MACE-MPA-0 (machine-learned potential) gives ordered Zr<sub>0.5</sub>Ti<sub>0.5</sub>PdSn in P-4m2 an excess enthalpy over a mechanical mixture of F-43m TiPdSn and F-43m ZrPdSn of 3.718 meV per atom.